Within HSE12, Mo3Si5C8 (R3m) is found to have a density of electronic states g(E) within roughly 0.4 eV on either side of the Fermi level of 0.193 states/eV per atom.